Relaxed structures from a DFT study of Sc on Al's site in GaAl3P4 (P-43m)

They can include metastable forms and reference structures, such as a clean host or a free molecule. Learned potentials proposed many of the starting structures, and made any amorphous part.

A periodic cell (Al17Ga6P24Sc), relaxed in r2SCAN with forces of up to 0.16 eV/Å left:
48
Lattice="-5.4726 -5.4726 5.4726 -5.4726 5.4726 5.4726 -5.4726 0 -10.9453" pbc="T T T"
P -6.923 1.277 -6.766
Al -8.203 -2.746 -5.484
Al -8.24 2.727 -5.459
Ga -5.479 -0.037 -5.439
P -9.526 -4.192 -4.174
P -6.859 -1.389 -4.077
P -9.595 1.369 -4.091
P -4.104 1.361 -4.106
Sc -10.956 -2.718 -2.727
Al -5.486 -2.734 -2.708
Al -8.189 0.032 -2.728
Al -2.747 -0.007 -2.737
Al -10.956 2.738 -2.735
P -6.858 -4.109 -1.363
P -4.113 -1.365 -1.361
P -12.318 1.372 -1.38
P -6.824 1.393 -1.366
P -9.586 4.099 -1.367
P -9.502 -1.274 -1.276
Al -8.192 -2.731 0.027
Ga -10.958 0.038 0.032
Ga -5.48 0.002 0.003
Al -8.217 2.737 -0.002
P -12.31 -1.388 1.359
P -6.841 -1.356 1.39
P -1.382 -1.373 1.37
P -9.585 1.399 1.392
P -4.11 1.365 1.367
P -6.852 4.107 1.36
Al -10.937 -2.734 2.724
Al -13.669 -0.03 2.735
Al -8.219 0.011 2.737
Al -2.771 -0.03 2.74
Al -5.483 2.739 2.713
Al -5.498 -2.736 2.751
P -6.863 -4.111 4.105
P -9.595 -1.356 4.087
P -4.13 -1.388 4.116
P -6.855 1.396 4.084
P -4.11 4.085 4.081
Al -8.244 -2.733 5.449
Ga -5.482 0.035 5.443
Ga -5.492 5.438 5.441
Ga -10.958 0.002 5.472
Al -8.222 2.738 5.477
P -6.935 -1.281 6.757
P -9.611 1.391 6.841
Al -8.248 0.03 8.205

A periodic cell (Al17Ga6P24Sc, charge +2), relaxed in r2SCAN with forces of up to 0.27 eV/Å left:
48
Lattice="-5.4726 -5.4726 5.4726 -5.4726 5.4726 5.4726 -5.4726 0 -10.9453" pbc="T T T"
P -6.833 -1.351 -9.518
P -6.94 1.305 -6.788
Al -8.185 -2.667 -5.487
Ga -5.387 0.037 -5.529
Al -8.386 2.557 -5.392
Ga -10.976 -5.308 -5.293
P -6.681 -1.389 -4.221
P -9.671 1.251 -4.013
P -9.393 -3.821 -3.815
Al -8.158 -0.183 -2.883
Al -2.688 -0.004 -2.752
Al -5.436 2.651 -2.764
Al -5.397 -2.684 -2.711
Al -10.928 2.749 -2.71
P -9.39 -2.161 -2.142
Sc -11.885 -1.743 -1.712
P -4.064 -1.314 -1.358
P -12.347 1.319 -1.411
P -6.887 1.274 -1.449
P -9.516 4.108 -1.418
P -15.033 -1.306 -1.263
Al -8.148 -2.891 -0.167
Al -8.137 2.746 -0.076
Ga -5.486 0.011 -0.005
Ga -11.207 0.409 0.39
P -9.507 -4.109 1.321
P -12.282 -1.456 1.276
P -6.918 -1.39 1.25
P -9.467 1.43 1.398
P -4.144 1.369 1.395
P -6.801 4.092 1.357
Al -5.553 -2.706 2.701
Al -8.196 -0.067 2.73
Al -13.577 -0.009 2.746
Al -2.807 -0.014 2.753
Al -5.474 2.756 2.778
P -6.83 -4.085 4.128
P -9.577 -1.431 4.072
P -4.168 -1.389 4.102
P -12.136 1.275 4.061
P -6.859 1.36 4.091
Al -8.176 2.775 5.45
Al -8.259 -2.776 5.479
Ga -10.869 -0.062 5.471
Ga -5.551 -0.025 5.471
P -6.976 -1.334 6.809
P -9.638 1.468 6.784
Al -8.396 0.066 8.085

A periodic cell (Al17Ga6P24Sc, charge +4), relaxed in r2SCAN with forces of up to 0.21 eV/Å left:
48
Lattice="-5.4726 -5.4726 5.4726 -5.4726 5.4726 5.4726 -5.4726 0 -10.9453" pbc="T T T"
P -9.496 4.023 -6.899
P -6.858 1.265 -6.814
Ga -5.377 -0.008 -5.503
Al -8.278 -2.572 -5.427
Al -8.36 2.554 -5.386
P -6.717 -1.379 -4.146
P -12.324 4.047 -4.083
P -9.669 1.248 -4.034
P -9.413 -3.311 -3.343
Al -8.096 -0.023 -2.824
Al -2.727 -0.02 -2.796
Al -5.452 2.707 -2.763
Al -10.956 2.705 -2.706
P -9.298 -1.788 -1.756
Sc -11.901 -1.764 -1.72
P -4.06 -1.343 -1.385
P -6.831 1.346 -1.415
P -12.43 1.353 -1.357
P -9.567 4.065 -1.39
Ga -5.469 -0.023 -0.05
Al -8.148 2.734 -0.058
Al -8.082 -2.865 -0.001
Ga -11.188 0.349 0.344
P -9.55 -4.105 1.333
P -12.388 -1.388 1.328
P -6.841 -1.379 1.31
P -4.112 1.321 1.325
P -6.821 4.083 1.341
P -9.483 1.394 1.378
Al -5.48 -2.735 2.683
Al -8.177 -0.063 2.729
Al -2.761 -0.005 2.694
Al -5.48 2.67 2.657
Al -13.726 0.053 2.838
Al -10.867 2.752 2.755
P -6.819 -4.108 4.061
P -9.54 -1.43 4.058
P -4.142 -1.357 4.06
P -12.178 1.31 4.083
P -6.845 1.363 4.063
Ga -5.727 5.16 5.188
Ga -10.897 -0.119 5.431
Ga -5.517 -0.006 5.415
Al -8.212 2.716 5.415
Al -8.232 -2.809 5.453
P -9.637 1.396 6.739
P -6.858 -1.392 6.76
Al -8.336 0.07 8.056

A periodic cell (Al17Ga6P24Sc, charge -2), relaxed in r2SCAN with forces of up to 0.16 eV/Å left:
48
Lattice="-5.4726 -5.4726 5.4726 -5.4726 5.4726 5.4726 -5.4726 0 -10.9453" pbc="T T T"
P -9.589 -1.394 -6.823
P -6.934 1.27 -6.767
Al -8.194 -2.758 -5.47
Ga -5.467 -0.036 -5.455
Al -8.236 2.716 -5.477
P -9.501 -4.167 -4.136
P -6.844 -1.391 -4.079
P -9.582 1.379 -4.087
Sc -10.989 -2.715 -2.726
Al -5.479 -2.739 -2.717
Al -8.168 0.035 -2.734
Al -2.74 -0.018 -2.736
Al -10.954 2.73 -2.739
P -4.102 -1.375 -1.362
P -12.313 1.377 -1.378
P -6.81 1.392 -1.364
P -9.566 4.096 -1.381
P -9.463 -1.299 -1.312
Al -8.181 -2.731 0.017
Ga -16.406 -0.002 -0.004
Ga -10.938 0.009 -0.001
Ga -5.476 -0.022 0.002
Al -8.212 2.743 -0.01
P -12.302 -1.399 1.341
P -9.561 -4.115 1.364
P -6.835 -1.362 1.401
P -1.375 -1.366 1.371
P -9.579 1.384 1.379
P -4.104 1.36 1.358
P -6.85 4.098 1.368
Al -10.935 -2.73 2.715
Al -13.642 -0.034 2.73
Al -8.214 0.005 2.736
Al -2.771 -0.026 2.736
Al -5.462 2.736 2.72
Al -5.487 -2.735 2.764
P -6.86 -4.115 4.109
P -9.591 -1.365 4.079
P -12.312 1.352 4.113
P -6.848 1.395 4.083
Al -8.225 -2.735 5.459
Ga -10.945 -0.023 5.475
Ga -5.47 0.039 5.455
Al -8.204 2.739 5.488
P -6.951 -1.264 6.756
P -9.616 1.401 6.835
Al -8.246 0.054 8.199
P -9.571 -1.376 9.548

A periodic cell (Al17Ga6P24Sc, charge -2, atomic moments summing to 0.6 μB), relaxed in r2SCAN with forces of up to 0.17 eV/Å left:
48
Lattice="-5.4726 -5.4726 5.4726 -5.4726 5.4726 5.4726 -5.4726 0 -10.9453" pbc="T T T"
P -6.941 1.256 -6.747
Al -8.202 -2.754 -5.487
Al -8.242 2.723 -5.47
Ga -5.481 -0.059 -5.444
P -9.524 -4.176 -4.182
P -6.862 -1.412 -4.073
P -9.597 1.363 -4.097
P -4.109 1.351 -4.114
Al -5.475 2.729 -2.76
Al -5.482 -2.752 -2.712
Sc -10.999 -2.748 -2.727
Al -8.209 0.005 -2.738
Al -2.745 -0.01 -2.745
Al -10.958 2.725 -2.743
P -4.109 -1.372 -1.37
P -12.316 1.362 -1.388
P -6.834 1.378 -1.38
P -9.582 4.091 -1.38
P -9.508 -1.309 -1.297
Al -8.197 -2.742 0.017
Ga -10.951 0.012 0.011
Ga -5.481 -0.003 -0.009
Al -8.216 2.729 -0.013
P -12.32 -1.396 1.35
P -6.841 -1.363 1.383
P -9.586 1.389 1.38
P -4.102 1.356 1.352
P -6.853 4.105 1.351
Al -5.498 -2.746 2.737
Al -13.681 -0.028 2.717
Al -8.216 0.013 2.726
Al -2.764 -0.039 2.73
Al -5.482 2.729 2.694
P -6.858 -4.122 4.095
P -9.6 -1.363 4.066
P -4.122 -1.404 4.1
P -12.335 1.352 4.103
P -6.849 1.392 4.069
P -4.101 4.071 4.057
Al -8.241 -2.741 5.43
Ga -5.473 0.017 5.433
Ga -5.471 5.431 5.436
Ga -10.951 -0.002 5.461
Al -8.213 2.731 5.467
P -6.933 -1.292 6.728
P -9.603 1.384 6.832
P -6.85 4.095 6.832
Al -8.227 0.011 8.187

A periodic cell (Al17Ga6P24Sc, charge -1, atomic moments summing to 0.3 μB), relaxed in r2SCAN with forces of up to 0.15 eV/Å left:
48
Lattice="-5.4726 -5.4726 5.4726 -5.4726 5.4726 5.4726 -5.4726 0 -10.9453" pbc="T T T"
P -6.93 1.276 -6.77
Al -8.204 -2.753 -5.473
Al -8.238 2.721 -5.468
Ga -5.484 -0.034 -5.446
P -9.519 -4.182 -4.159
P -6.86 -1.389 -4.073
P -9.592 1.378 -4.089
P -4.103 1.36 -4.105
Sc -10.968 -2.715 -2.725
Al -5.492 -2.736 -2.709
Al -8.186 0.039 -2.729
Al -2.748 -0.01 -2.734
Al -10.957 2.735 -2.735
P -6.858 -4.115 -1.359
P -4.114 -1.368 -1.362
P -12.321 1.377 -1.379
P -6.822 1.395 -1.363
P -9.581 4.1 -1.372
P -9.489 -1.278 -1.29
Al -8.199 -2.729 0.021
Ga -10.954 0.031 0.02
Ga -5.483 -0.008 0.004
Al -8.222 2.741 -0.005
P -12.311 -1.392 1.352
P -6.845 -1.359 1.395
P -1.383 -1.372 1.372
P -9.587 1.396 1.391
P -4.109 1.362 1.362
P -6.857 4.104 1.366
Al -10.942 -2.731 2.721
Al -13.664 -0.029 2.731
Al -8.221 0.01 2.738
Al -2.774 -0.029 2.74
Al -5.476 2.738 2.714
Al -5.496 -2.734 2.756
P -6.862 -4.113 4.107
P -9.598 -1.358 4.084
P -4.127 -1.393 4.12
P -6.853 1.397 4.083
P -4.105 4.088 4.075
Al -8.238 -2.731 5.453
Ga -10.959 -0.009 5.475
Ga -5.48 0.035 5.45
Al -8.217 2.741 5.48
Ga -5.478 5.447 5.453
P -6.944 -1.275 6.756
P -9.616 1.395 6.837
Al -8.248 0.04 8.2

A periodic cell (Al17Ga6P24Sc, charge +3, atomic moments summing to 0.5 μB), relaxed in r2SCAN with forces of up to 0.21 eV/Å left:
48
Lattice="-5.4726 -5.4726 5.4726 -5.4726 5.4726 5.4726 -5.4726 0 -10.9453" pbc="T T T"
P -9.508 4.04 -6.883
P -6.908 1.283 -6.782
Ga -5.384 0.011 -5.509
Al -8.249 -2.583 -5.423
Al -8.367 2.551 -5.377
P -6.693 -1.368 -4.168
P -12.331 4.061 -4.067
P -9.675 1.253 -4.017
P -9.392 -3.431 -3.448
Al -8.098 -0.055 -2.841
Al -2.732 -0.012 -2.793
Al -5.451 2.705 -2.763
Al -10.956 2.714 -2.696
P -9.282 -1.871 -1.845
Sc -11.867 -1.782 -1.738
P -4.063 -1.341 -1.383
P -12.421 1.348 -1.365
P -6.837 1.33 -1.419
P -9.559 4.075 -1.393
Al -8.146 2.739 -0.062
Al -8.083 -2.868 -0.036
Ga -5.465 -0.014 -0.038
Ga -11.193 0.354 0.346
P -9.543 -4.093 1.326
P -12.372 -1.402 1.32
P -6.853 -1.374 1.3
P -4.112 1.334 1.34
P -6.817 4.091 1.343
P -9.483 1.403 1.381
Al -5.497 -2.722 2.689
Al -8.181 -0.057 2.726
Al -2.777 0 2.724
Al -5.486 2.682 2.675
Al -13.692 0.048 2.83
Al -10.881 2.759 2.758
P -6.832 -4.1 4.07
P -9.541 -1.43 4.06
P -4.147 -1.37 4.072
P -12.161 1.29 4.09
P -6.847 1.362 4.072
Ga -5.719 5.191 5.218
Ga -10.88 -0.103 5.439
Ga -5.521 -0.012 5.431
Al -8.211 2.723 5.423
Al -8.231 -2.788 5.468
P -6.894 -1.362 6.78
P -9.645 1.415 6.758
Al -8.339 0.068 8.048

A periodic cell (Al35Ga12P48Sc), relaxed in r2SCAN:
96
Lattice="5.4726 10.9453 5.4726 5.4726 5.4726 -10.9453 -5.4726 10.9453 -5.4726" pbc="T T T"
P 1.369 15.046 -12.313
Ga 0.005 10.945 -10.947
Al 2.732 13.675 -10.948
Ga 0 16.385 -10.914
Ga 5.468 16.419 -10.947
Al 2.756 19.158 -10.92
Ga 5.466 21.893 -10.944
P 4.027 9.657 -9.656
P 1.357 12.329 -9.575
P -1.375 15.031 -9.557
P 4.099 15.045 -9.583
P 1.37 17.784 -9.572
P 4.118 20.517 -9.561
Sc 5.477 8.193 -8.204
Al -2.73 10.941 -8.211
Al 2.712 10.962 -8.213
Al 0.004 13.685 -8.207
Al 5.471 13.683 -8.211
Al 2.737 16.411 -8.209
Al 5.473 19.144 -8.209
Al -0.001 19.15 -8.207
Al 2.738 21.888 -8.209
Al 8.207 21.884 -8.208
Al 5.474 24.621 -8.209
P -1.351 12.313 -6.863
P 6.827 20.516 -6.857
P 1.367 9.573 -6.842
P 6.924 9.668 -6.757
P 4.099 12.316 -6.846
P 1.37 15.047 -6.842
P 6.843 15.043 -6.838
P 4.1 17.784 -6.846
P 1.368 20.523 -6.843
P 4.1 23.258 -6.841
P 4.009 6.751 -6.749
Ga 0.001 5.476 -5.468
Ga -0.003 10.942 -5.476
Al -2.711 13.678 -5.504
Al 2.735 13.68 -5.473
Al 8.211 13.674 -5.469
Ga -0.003 16.413 -5.479
Ga 5.473 16.418 -5.472
Al 2.737 19.151 -5.477
Al 8.188 19.158 -5.494
Al 2.706 8.204 -5.442
Ga 5.473 10.979 -5.442
P -4.014 12.224 -4.197
P 1.352 6.84 -4.078
P -1.352 9.56 -4.11
P 4.104 9.576 -4.102
P 1.369 12.311 -4.107
P 6.837 12.337 -4.075
P -1.37 15.046 -4.106
P 4.101 15.047 -4.107
P 9.575 15.044 -4.104
P 1.374 17.776 -4.114
P 6.845 17.786 -4.101
P 4.105 20.521 -4.11
Al 0.014 19.152 -2.758
Al 2.732 5.465 -2.737
Al 0 8.214 -2.733
Al -2.712 10.915 -2.742
Al 2.728 10.934 -2.737
Al 0.002 13.679 -2.738
Al 5.449 13.68 -2.721
Al -2.711 16.441 -2.736
Al 2.735 16.411 -2.737
Al 8.181 16.385 -2.73
Al 5.47 19.151 -2.738
P 1.364 4.101 -1.373
P 4.095 6.84 -1.373
P -1.375 6.857 -1.388
P 1.364 9.574 -1.364
P -1.376 12.318 -1.374
P 4.086 12.304 -1.369
P 1.365 15.05 -1.365
P 6.817 15.03 -1.361
P -1.35 17.809 -1.381
P 4.099 17.784 -1.371
P 1.376 20.503 -1.392
Ga -0.002 5.499 -0.029
Al 2.735 8.209 0
Ga 5.471 10.947 0
Al 2.732 13.678 0.003
Al 8.207 13.679 0.002
Al 2.737 19.151 -0.001
Ga -0.003 21.857 -0.033
P 1.368 6.844 1.368
P 4.105 9.575 1.365
P 1.368 12.309 1.37
P 6.846 12.311 1.371
P 4.102 15.049 1.367
P 1.373 17.782 1.369
Al 2.734 10.936 2.734
Al 5.469 13.676 2.733
P 4.096 12.312 4.098

A periodic cell (Al17Ga6P24Sc), relaxed in HSE06 with forces of up to 0.12 eV/Å left:
48
Lattice="-5.4726 -5.4726 5.4726 -5.4726 5.4726 5.4726 -5.4726 0 -10.9453" pbc="T T T"
P -6.923 1.277 -6.766
Al -8.203 -2.746 -5.484
Al -8.24 2.727 -5.459
Ga -5.479 -0.037 -5.439
P -9.526 -4.192 -4.174
P -6.859 -1.389 -4.077
P -9.595 1.369 -4.091
P -4.104 1.361 -4.106
Sc -10.956 -2.718 -2.727
Al -5.486 -2.734 -2.708
Al -8.189 0.032 -2.728
Al -2.747 -0.007 -2.737
Al -10.956 2.738 -2.735
P -6.858 -4.109 -1.363
P -4.113 -1.365 -1.361
P -12.318 1.372 -1.38
P -6.824 1.393 -1.366
P -9.586 4.099 -1.367
P -9.502 -1.274 -1.276
Al -8.192 -2.731 0.027
Ga -10.958 0.038 0.032
Ga -5.48 0.002 0.003
Al -8.217 2.737 -0.002
P -12.31 -1.388 1.359
P -6.841 -1.356 1.39
P -1.382 -1.373 1.37
P -9.585 1.399 1.392
P -4.11 1.365 1.367
P -6.852 4.107 1.36
Al -10.937 -2.734 2.724
Al -13.669 -0.03 2.735
Al -8.219 0.011 2.737
Al -2.771 -0.03 2.74
Al -5.483 2.739 2.713
Al -5.498 -2.736 2.751
P -6.863 -4.111 4.105
P -9.595 -1.356 4.087
P -4.13 -1.388 4.116
P -6.855 1.396 4.084
P -4.11 4.085 4.081
Al -8.244 -2.733 5.449
Ga -5.482 0.035 5.443
Ga -5.492 5.438 5.441
Ga -10.958 0.002 5.472
Al -8.222 2.738 5.477
P -6.935 -1.281 6.757
P -9.611 1.391 6.841
Al -8.248 0.03 8.205

A periodic cell (Al17Ga6P24Sc, charge -1, net moment 1 μB), relaxed in HSE06:
48
Lattice="-5.4726 -5.4726 5.4726 -5.4726 5.4726 5.4726 -5.4726 0 -10.9453" pbc="T T T"
P -6.94 1.269 -6.758
Al -8.202 -2.752 -5.476
Al -8.241 2.721 -5.465
Ga -5.483 -0.036 -5.446
P -9.506 -4.192 -4.17
P -6.86 -1.391 -4.072
P -9.594 1.375 -4.089
P -4.104 1.36 -4.103
Sc -10.969 -2.722 -2.729
Al -5.489 -2.734 -2.709
Al -8.187 0.035 -2.728
Al -2.749 -0.01 -2.735
Al -10.959 2.732 -2.736
P -6.857 -4.109 -1.36
P -4.114 -1.368 -1.359
P -12.321 1.374 -1.378
P -6.827 1.396 -1.364
P -9.58 4.095 -1.372
P -9.481 -1.277 -1.283
Al -8.197 -2.73 0.025
Ga -10.951 0.03 0.023
Ga -5.484 -0.005 0.005
Al -8.219 2.742 -0.002
P -12.315 -1.389 1.355
P -6.843 -1.36 1.399
P -1.385 -1.374 1.371
P -9.585 1.397 1.392
P -4.107 1.364 1.361
P -6.854 4.106 1.367
Al -10.946 -2.731 2.719
Al -13.665 -0.026 2.735
Al -8.22 0.012 2.739
Al -2.772 -0.026 2.739
Al -5.473 2.739 2.713
Al -5.496 -2.733 2.759
P -6.866 -4.113 4.107
P -9.598 -1.361 4.079
P -4.124 -1.39 4.117
P -6.853 1.4 4.08
P -4.103 4.086 4.074
Ga -5.483 0.036 5.447
Al -8.238 -2.73 5.452
Ga -10.957 -0.007 5.47
Al -8.218 2.739 5.48
Ga -5.478 5.447 5.451
P -6.954 -1.268 6.751
P -9.617 1.397 6.839
Al -8.25 0.042 8.199

A periodic cell (Al17Ga6P24Sc, charge +2), relaxed in HSE06:
48
Lattice="-5.4726 -5.4726 5.4726 -5.4726 5.4726 5.4726 -5.4726 0 -10.9453" pbc="T T T"
P -6.832 -1.348 -9.514
P -6.934 1.308 -6.792
Al -8.188 -2.677 -5.48
Ga -5.383 0.039 -5.528
Al -8.389 2.548 -5.394
Ga -10.971 -5.314 -5.291
P -6.679 -1.395 -4.223
P -9.676 1.248 -4.004
P -9.408 -3.806 -3.799
Al -8.159 -0.19 -2.887
Al -5.44 2.652 -2.766
Al -5.399 -2.685 -2.706
Al -2.686 0 -2.748
Al -10.927 2.753 -2.705
P -9.405 -2.155 -2.137
Sc -11.889 -1.763 -1.735
P -6.892 1.27 -1.457
P -4.063 -1.313 -1.356
P -12.347 1.314 -1.418
P -9.51 4.114 -1.42
P -15.025 -1.301 -1.258
Al -8.151 -2.891 -0.172
Al -8.133 2.747 -0.079
Ga -5.489 0.015 -0.006
Ga -11.214 0.412 0.397
P -6.921 -1.393 1.245
P -9.504 -4.105 1.324
P -12.286 -1.466 1.267
P -9.462 1.436 1.403
P -4.142 1.372 1.397
P -6.803 4.09 1.362
Al -5.558 -2.702 2.703
Al -8.191 -0.068 2.73
Al -13.58 -0.003 2.733
Al -2.808 -0.011 2.758
Al -5.466 2.763 2.781
P -6.824 -4.088 4.134
P -9.574 -1.436 4.068
P -4.165 -1.396 4.105
P -12.14 1.27 4.06
P -6.856 1.366 4.085
Al -8.255 -2.776 5.482
Ga -10.867 -0.068 5.47
Ga -5.549 -0.024 5.467
Al -8.172 2.777 5.451
P -6.97 -1.336 6.812
P -9.643 1.476 6.783
Al -8.397 0.066 8.078

A periodic cell (Al17Ga6P24Sc, charge +4), relaxed in HSE06:
48
Lattice="-5.4726 -5.4726 5.4726 -5.4726 5.4726 5.4726 -5.4726 0 -10.9453" pbc="T T T"
P -9.488 4.024 -6.906
P -6.849 1.285 -6.833
Al -8.27 -2.569 -5.465
Ga -5.393 -0.003 -5.51
Al -8.366 2.544 -5.396
P -6.73 -1.394 -4.143
P -12.326 4.051 -4.075
P -9.679 1.243 -4.037
P -9.324 -3.277 -3.316
Al -8.099 -0.012 -2.831
Al -2.73 -0.015 -2.789
Al -5.456 2.713 -2.759
Al -10.962 2.699 -2.713
Sc -11.894 -1.767 -1.727
P -9.295 -1.774 -1.741
P -4.058 -1.346 -1.382
P -12.433 1.339 -1.372
P -6.836 1.347 -1.416
P -9.579 4.062 -1.394
Al -8.148 2.741 -0.058
Al -8.086 -2.877 0.014
Ga -5.467 -0.022 -0.049
Ga -11.21 0.376 0.37
P -9.565 -4.109 1.34
P -12.392 -1.403 1.313
P -6.846 -1.378 1.31
P -4.113 1.325 1.326
P -6.826 4.087 1.346
P -9.474 1.402 1.387
Al -5.486 -2.738 2.68
Al -8.176 -0.065 2.735
Al -2.763 0.006 2.696
Al -5.478 2.674 2.658
Al -13.713 0.027 2.842
Al -10.865 2.752 2.764
P -6.822 -4.105 4.063
P -9.538 -1.436 4.061
P -4.15 -1.353 4.052
P -12.189 1.309 4.081
P -6.846 1.369 4.06
Ga -5.73 5.15 5.178
Ga -10.897 -0.12 5.429
Ga -5.532 -0.011 5.415
Al -8.208 2.717 5.419
Al -8.227 -2.806 5.461
P -9.641 1.4 6.737
P -6.832 -1.424 6.781
Al -8.334 0.056 8.034

A periodic cell (Al17Ga6P24Sc, charge -2, net moment 2 μB), relaxed in HSE06:
48
Lattice="-5.4726 -5.4726 5.4726 -5.4726 5.4726 5.4726 -5.4726 0 -10.9453" pbc="T T T"
P -6.946 1.251 -6.746
Al -8.201 -2.755 -5.486
Al -8.24 2.72 -5.471
Ga -5.479 -0.053 -5.445
P -9.512 -4.194 -4.196
P -6.861 -1.407 -4.075
P -9.597 1.36 -4.1
P -4.107 1.354 -4.108
Al -5.479 2.73 -2.76
Sc -10.984 -2.75 -2.731
Al -5.485 -2.749 -2.714
Al -8.208 0.008 -2.737
Al -2.746 -0.013 -2.745
Al -10.957 2.719 -2.743
P -6.861 -4.116 -1.37
P -4.112 -1.372 -1.371
P -12.319 1.359 -1.388
P -6.837 1.381 -1.379
P -9.582 4.089 -1.38
P -9.496 -1.297 -1.285
Al -8.199 -2.743 0.018
Ga -10.951 0.016 0.015
Ga -5.484 -0.003 -0.009
Al -8.219 2.73 -0.012
P -12.323 -1.394 1.351
P -6.843 -1.365 1.386
P -9.584 1.391 1.385
P -4.105 1.357 1.352
P -6.853 4.103 1.352
Al -5.495 -2.745 2.738
Al -13.679 -0.027 2.722
Al -8.216 0.013 2.727
Al -2.765 -0.036 2.728
Al -5.479 2.731 2.697
P -6.861 -4.119 4.091
P -9.599 -1.365 4.064
P -4.118 -1.404 4.1
P -6.848 1.393 4.068
P -4.099 4.071 4.061
Al -8.241 -2.741 5.431
Ga -5.477 0.015 5.432
Ga -5.479 5.428 5.434
Ga -10.953 -0.003 5.458
Al -8.214 2.732 5.463
P -6.942 -1.288 6.725
P -9.603 1.384 6.829
P -6.854 4.089 6.835
Al -8.23 0.012 8.184

A periodic cell (Al17Ga6P24Sc, charge +3, net moment 1 μB), relaxed in HSE06:
48
Lattice="-5.4726 -5.4726 5.4726 -5.4726 5.4726 5.4726 -5.4726 0 -10.9453" pbc="T T T"
P -9.503 4.038 -6.882
P -6.901 1.302 -6.804
Ga -5.386 0.033 -5.516
Al -8.236 -2.592 -5.437
Al -8.369 2.536 -5.388
P -6.693 -1.366 -4.18
P -12.336 4.064 -4.058
P -9.679 1.252 -4.012
P -9.325 -3.443 -3.444
Al -8.1 -0.058 -2.846
Al -2.734 -0.005 -2.79
Al -5.452 2.706 -2.764
Al -10.956 2.713 -2.698
P -9.28 -1.889 -1.865
Sc -11.85 -1.783 -1.747
P -4.065 -1.343 -1.384
P -12.42 1.34 -1.374
P -6.848 1.335 -1.426
P -9.563 4.087 -1.404
Al -8.153 2.748 -0.067
Al -8.08 -2.866 -0.039
Ga -5.471 -0.011 -0.043
Ga -11.214 0.383 0.376
P -9.539 -4.083 1.328
P -12.369 -1.417 1.304
P -6.857 -1.372 1.303
P -4.119 1.334 1.34
P -9.474 1.413 1.392
P -6.824 4.088 1.352
Al -5.503 -2.719 2.693
Al -8.182 -0.06 2.735
Al -2.786 0.007 2.729
Al -5.484 2.682 2.681
Al -13.668 0.026 2.82
Al -10.885 2.761 2.759
P -6.836 -4.096 4.076
P -9.544 -1.436 4.065
P -4.148 -1.375 4.082
P -12.163 1.282 4.089
P -6.848 1.365 4.075
Ga -5.729 5.177 5.206
Ga -10.878 -0.105 5.45
Ga -5.531 -0.017 5.442
Al -8.213 2.725 5.429
Al -8.233 -2.786 5.478
P -6.899 -1.369 6.798
P -9.651 1.425 6.764
Al -8.347 0.063 8.042

A periodic cell (Al17Ga6P24Sc), relaxed in DD-RSH-CAM:
48
Lattice="-5.4726 -5.4726 5.4726 -5.4726 5.4726 5.4726 -5.4726 0 -10.9453" pbc="T T T"
P -6.943 1.274 -6.759
Al -8.194 -2.743 -5.488
Al -8.247 2.728 -5.452
Ga -5.48 -0.037 -5.44
P -9.501 -4.193 -4.179
P -6.86 -1.391 -4.071
P -9.597 1.372 -4.083
P -4.103 1.364 -4.1
Sc -10.958 -2.725 -2.73
Al -5.484 -2.735 -2.708
Al -8.186 0.037 -2.729
Al -2.748 -0.005 -2.735
Al -10.959 2.741 -2.735
P -6.863 -4.103 -1.367
P -4.112 -1.367 -1.363
P -12.318 1.371 -1.385
P -6.83 1.397 -1.367
P -9.581 4.094 -1.37
P -9.485 -1.279 -1.28
Al -8.19 -2.732 0.034
Ga -10.953 0.035 0.031
Ga -5.481 0.003 0.005
Al -8.215 2.74 0.001
P -12.314 -1.39 1.361
P -6.844 -1.36 1.397
P -1.387 -1.377 1.37
P -9.581 1.401 1.395
P -4.101 1.368 1.368
P -6.854 4.107 1.368
Al -10.943 -2.735 2.723
Al -13.666 -0.032 2.736
Al -8.218 0.015 2.738
Al -2.775 -0.034 2.74
Al -5.48 2.738 2.71
Al -5.499 -2.735 2.753
P -6.865 -4.109 4.104
P -9.595 -1.36 4.075
P -4.127 -1.393 4.116
P -6.856 1.403 4.081
P -4.105 4.081 4.075
Al -8.249 -2.731 5.441
Ga -5.485 0.035 5.443
Ga -5.485 5.438 5.443
Ga -10.958 0.001 5.468
Al -8.225 2.738 5.475
P -6.95 -1.281 6.754
P -9.612 1.396 6.843
Al -8.253 0.035 8.201

A periodic cell (Al17Ga6P24Sc, charge -1, net moment 1 μB), relaxed in DD-RSH-CAM:
48
Lattice="-5.4726 -5.4726 5.4726 -5.4726 5.4726 5.4726 -5.4726 0 -10.9453" pbc="T T T"
P -6.949 1.271 -6.759
Al -8.196 -2.753 -5.48
Al -8.248 2.72 -5.462
Ga -5.479 -0.032 -5.446
P -9.496 -4.19 -4.167
P -6.859 -1.391 -4.074
P -9.592 1.372 -4.083
P -4.101 1.365 -4.099
Sc -10.97 -2.725 -2.73
Al -5.488 -2.733 -2.712
Al -8.181 0.036 -2.727
Al -2.749 -0.011 -2.735
Al -10.96 2.731 -2.736
P -6.857 -4.104 -1.363
P -4.111 -1.371 -1.362
P -12.321 1.371 -1.383
P -6.828 1.4 -1.365
P -9.58 4.094 -1.376
P -9.475 -1.282 -1.287
Al -8.192 -2.73 0.028
Ga -10.951 0.027 0.022
Ga -5.484 -0.007 0.004
Al -8.219 2.745 -0.003
P -12.319 -1.394 1.355
P -6.845 -1.361 1.403
P -1.386 -1.374 1.374
P -9.583 1.398 1.391
P -4.107 1.369 1.364
P -6.856 4.103 1.37
Al -10.946 -2.729 2.72
Al -13.659 -0.028 2.739
Al -8.22 0.013 2.738
Al -2.777 -0.026 2.736
Al -5.474 2.739 2.716
Al -5.496 -2.733 2.758
P -6.87 -4.11 4.102
P -9.595 -1.362 4.076
P -4.121 -1.394 4.117
P -6.856 1.401 4.081
P -4.104 4.088 4.076
Al -8.242 -2.732 5.45
Ga -5.483 0.035 5.447
Ga -10.957 -0.008 5.47
Al -8.217 2.74 5.48
Ga -5.481 5.453 5.452
P -6.961 -1.271 6.754
P -9.616 1.402 6.838
Al -8.256 0.045 8.198
